DFT results

1. Ba2Mn(OH)6 (space group P21/c): r²SCAN+U O rms displacement from equilibrium along a, ⟨u_a²⟩^(1/2), at 298 K 0.129 angstrom, O rms displacement from equilibrium along b, ⟨u_b²⟩^(1/2), at 298 K 0.125 angstrom, O c-axis RMS displacement at 298 K 0.124 angstrom, H rms displacement from equilibrium along a, ⟨u_a²⟩^(1/2), at 298 K 0.175 angstrom, H rms displacement from equilibrium along b, ⟨u_b²⟩^(1/2), at 298 K 0.187 angstrom, H c-axis RMS displacement at 298 K 0.168 angstrom
2. Hf₂NiRuSb₂ (space group I4̄2d): r2SCAN Sb c-axis RMS displacement at 298 K 0.063 angstrom, Sb RMS displacement ⊥ c at 298 K 0.063 angstrom
3. K₂NaGaP₂ (space group Ibam): r²SCAN+rVV10 K rms displacement from equilibrium along a, ⟨u_a²⟩^(1/2), at 298 K 0.149 angstrom, K rms displacement from equilibrium along b, ⟨u_b²⟩^(1/2), at 298 K 0.138 angstrom, K c-axis RMS displacement at 298 K 0.154 angstrom, Na rms displacement from equilibrium along a, ⟨u_a²⟩^(1/2), at 298 K 0.117 angstrom, Na rms displacement from equilibrium along b, ⟨u_b²⟩^(1/2), at 298 K 0.148 angstrom, Na c-axis RMS displacement at 298 K 0.118 angstrom
4. CuAlCl4 (space group Pna21): r²SCAN+rVV10 Cu rms displacement from equilibrium along a, ⟨u_a²⟩^(1/2), at 298 K 0.191 angstrom, Cu rms displacement from equilibrium along b, ⟨u_b²⟩^(1/2), at 298 K 0.197 angstrom, Cu c-axis RMS displacement at 298 K 0.177 angstrom, Al rms displacement from equilibrium along a, ⟨u_a²⟩^(1/2), at 298 K 0.138 angstrom, Al rms displacement from equilibrium along b, ⟨u_b²⟩^(1/2), at 298 K 0.149 angstrom, Al c-axis RMS displacement at 298 K 0.132 angstrom
5. L10 MnIr (space group P4/mmm): r2SCAN Mn c-axis RMS displacement at 298 K 0.056 angstrom, Mn RMS displacement ⊥ c at 298 K 0.060 angstrom, Ir c-axis RMS displacement at 298 K 0.058 angstrom, Ir RMS displacement ⊥ c at 298 K 0.051 angstrom
6. stannite-type Cu₂FeSnSe₄: r2SCAN Cu c-axis RMS displacement at 298 K 0.137 angstrom, Cu RMS displacement ⊥ c at 298 K 0.130 angstrom, Fe c-axis RMS displacement at 298 K 0.113 angstrom, Fe RMS displacement ⊥ c at 298 K 0.108 angstrom, Sn c-axis RMS displacement at 298 K 0.104 angstrom, Sn RMS displacement ⊥ c at 298 K 0.101 angstrom
7. olivine-type NaTbGeO₄: r2SCAN Na rms displacement from equilibrium along a, ⟨u_a²⟩^(1/2), at 298 K 0.119 angstrom, Na rms displacement from equilibrium along b, ⟨u_b²⟩^(1/2), at 298 K 0.108 angstrom, Na c-axis RMS displacement at 298 K 0.102 angstrom, Tb rms displacement from equilibrium along a, ⟨u_a²⟩^(1/2), at 298 K 0.067 angstrom, Tb rms displacement from equilibrium along b, ⟨u_b²⟩^(1/2), at 298 K 0.070 angstrom, Tb c-axis RMS displacement at 298 K 0.073 angstrom
8. PtCr₂O₆ (space group Pnnm): r²SCAN+U Pt rms displacement from equilibrium along a, ⟨u_a²⟩^(1/2), at 298 K 0.057 angstrom, Pt rms displacement from equilibrium along b, ⟨u_b²⟩^(1/2), at 298 K 0.044 angstrom, Pt c-axis RMS displacement at 298 K 0.049 angstrom, Cr rms displacement from equilibrium along a, ⟨u_a²⟩^(1/2), at 298 K 0.061 angstrom, Cr rms displacement from equilibrium along b, ⟨u_b²⟩^(1/2), at 298 K 0.054 angstrom, Cr c-axis RMS displacement at 298 K 0.055 angstrom
9. FeNi₃ (space group P6₃/mmc): r2SCAN Fe c-axis RMS displacement at 298 K 0.066 angstrom, Fe RMS displacement ⊥ c at 298 K 0.065 angstrom, Ni c-axis RMS displacement at 298 K 0.064 angstrom, Ni RMS displacement ⊥ c at 298 K 0.064 angstrom
10. CsZn4As3 (space group P4/mmm): r2SCAN Cs c-axis RMS displacement at 298 K 0.152 angstrom, Cs RMS displacement ⊥ c at 298 K 0.147 angstrom, Zn c-axis RMS displacement at 298 K 0.145 angstrom, Zn RMS displacement ⊥ c at 298 K 0.124 angstrom, As c-axis RMS displacement at 298 K 0.111 angstrom, As RMS displacement ⊥ c at 298 K 0.118 angstrom
11. ScCr2VO6 (space group R3): r²SCAN+U Sc c-axis RMS displacement at 298 K 0.064 angstrom, Sc RMS displacement ⊥ c at 298 K 0.061 angstrom, Cr c-axis RMS displacement at 298 K 0.056 angstrom, Cr RMS displacement ⊥ c at 298 K 0.053 angstrom, V c-axis RMS displacement at 298 K 0.059 angstrom, V RMS displacement ⊥ c at 298 K 0.057 angstrom
12. Rb₆AuI₃Br₂ (space group C2/m): r²SCAN+rVV10 I rms displacement from equilibrium along a, ⟨u_a²⟩^(1/2), at 298 K 0.185 angstrom, I rms displacement from equilibrium along b, ⟨u_b²⟩^(1/2), at 298 K 0.186 angstrom, I c-axis RMS displacement at 298 K 0.185 angstrom, Br rms displacement from equilibrium along a, ⟨u_a²⟩^(1/2), at 298 K 0.182 angstrom, Br rms displacement from equilibrium along b, ⟨u_b²⟩^(1/2), at 298 K 0.180 angstrom, Br c-axis RMS displacement at 298 K 0.183 angstrom
13. Sr₂YCu₂GaO₇ (space group Ima2): r2SCAN Cu rms displacement from equilibrium along a, ⟨u_a²⟩^(1/2), at 298 K 0.093 angstrom, Cu rms displacement from equilibrium along b, ⟨u_b²⟩^(1/2), at 298 K 0.058 angstrom, Cu c-axis RMS displacement at 298 K 0.058 angstrom, Ga rms displacement from equilibrium along a, ⟨u_a²⟩^(1/2), at 298 K 0.066 angstrom, Ga rms displacement from equilibrium along b, ⟨u_b²⟩^(1/2), at 298 K 0.079 angstrom, Ga c-axis RMS displacement at 298 K 0.077 angstrom
14. CrSnSe₃ (space group P2₁/m): r²SCAN+rVV10 Se rms displacement from equilibrium along a, ⟨u_a²⟩^(1/2), at 298 K 0.096 angstrom, Se rms displacement from equilibrium along b, ⟨u_b²⟩^(1/2), at 298 K 0.096 angstrom, Se c-axis RMS displacement at 298 K 0.101 angstrom
15. La2GaN3 (space group C2/c): r2SCAN La rms displacement from equilibrium along a, ⟨u_a²⟩^(1/2), at 298 K 0.083 angstrom, La rms displacement from equilibrium along b, ⟨u_b²⟩^(1/2), at 298 K 0.068 angstrom, La c-axis RMS displacement at 298 K 0.070 angstrom, Ga rms displacement from equilibrium along a, ⟨u_a²⟩^(1/2), at 298 K 0.067 angstrom, Ga rms displacement from equilibrium along b, ⟨u_b²⟩^(1/2), at 298 K 0.063 angstrom, Ga c-axis RMS displacement at 298 K 0.061 angstrom
16. Na2HPO3 (space group P21/c): r2SCAN P rms displacement from equilibrium along a, ⟨u_a²⟩^(1/2), at 298 K 0.102 angstrom, P rms displacement from equilibrium along b, ⟨u_b²⟩^(1/2), at 298 K 0.098 angstrom, P c-axis RMS displacement at 298 K 0.090 angstrom, O rms displacement from equilibrium along a, ⟨u_a²⟩^(1/2), at 298 K 0.129 angstrom, O rms displacement from equilibrium along b, ⟨u_b²⟩^(1/2), at 298 K 0.130 angstrom, O c-axis RMS displacement at 298 K 0.113 angstrom
17. CuZn₂AlSe₄ (space group I4̄2m): r2SCAN Se c-axis RMS displacement at 298 K 0.095 angstrom, Se RMS displacement ⊥ c at 298 K 0.094 angstrom
18. Na₂Pt(OH)₆ (space group P3̄): r²SCAN+rVV10 Na c-axis RMS displacement at 298 K 0.129 angstrom, Na RMS displacement ⊥ c at 298 K 0.106 angstrom, Pt c-axis RMS displacement at 298 K 0.086 angstrom, Pt RMS displacement ⊥ c at 298 K 0.083 angstrom, O c-axis RMS displacement at 298 K 0.106 angstrom, O RMS displacement ⊥ c at 298 K 0.107 angstrom
19. anhydrite (CaSO₄): r2SCAN O rms displacement from equilibrium along a, ⟨u_a²⟩^(1/2), at 298 K 0.114 angstrom, O rms displacement from equilibrium along b, ⟨u_b²⟩^(1/2), at 298 K 0.096 angstrom, O c-axis RMS displacement at 298 K 0.112 angstrom
20. ordered BiSbTe₁.₅Se₁.₅ (space group R3m): r²SCAN+rVV10 Bi c-axis RMS displacement at 298 K 0.136 angstrom, Bi RMS displacement ⊥ c at 298 K 0.105 angstrom, Sb c-axis RMS displacement at 298 K 0.148 angstrom, Sb RMS displacement ⊥ c at 298 K 0.110 angstrom, Te c-axis RMS displacement at 298 K 0.128 angstrom, Te RMS displacement ⊥ c at 298 K 0.103 angstrom
21. Mn2HfSe6 (space group C2/m): r²SCAN+rVV10 Se rms displacement from equilibrium along a, ⟨u_a²⟩^(1/2), at 298 K 0.104 angstrom, Se rms displacement from equilibrium along b, ⟨u_b²⟩^(1/2), at 298 K 0.090 angstrom, Se c-axis RMS displacement at 298 K 0.101 angstrom
22. BaNiP₂O₇ (space group P1̄): r²SCAN+U P rms displacement from equilibrium along a, ⟨u_a²⟩^(1/2), at 298 K 0.072 angstrom, P rms displacement from equilibrium along b, ⟨u_b²⟩^(1/2), at 298 K 0.088 angstrom, P c-axis RMS displacement at 298 K 0.073 angstrom, O rms displacement from equilibrium along a, ⟨u_a²⟩^(1/2), at 298 K 0.096 angstrom, O rms displacement from equilibrium along b, ⟨u_b²⟩^(1/2), at 298 K 0.111 angstrom, O c-axis RMS displacement at 298 K 0.093 angstrom
23. α-Na₃AlH₆: r2SCAN Na rms displacement from equilibrium along a, ⟨u_a²⟩^(1/2), at 298 K 0.144 angstrom, Na rms displacement from equilibrium along b, ⟨u_b²⟩^(1/2), at 298 K 0.140 angstrom, Na c-axis RMS displacement at 298 K 0.150 angstrom, Al rms displacement from equilibrium along a, ⟨u_a²⟩^(1/2), at 298 K 0.101 angstrom, Al rms displacement from equilibrium along b, ⟨u_b²⟩^(1/2), at 298 K 0.101 angstrom, Al c-axis RMS displacement at 298 K 0.100 angstrom
24. K₂NaAlO₃ (space group Cmme): r2SCAN K rms displacement from equilibrium along a, ⟨u_a²⟩^(1/2), at 298 K 0.120 angstrom, K rms displacement from equilibrium along b, ⟨u_b²⟩^(1/2), at 298 K 0.135 angstrom, K c-axis RMS displacement at 298 K 0.108 angstrom, Na rms displacement from equilibrium along a, ⟨u_a²⟩^(1/2), at 298 K 0.101 angstrom, Na rms displacement from equilibrium along b, ⟨u_b²⟩^(1/2), at 298 K 0.108 angstrom, Na c-axis RMS displacement at 298 K 0.110 angstrom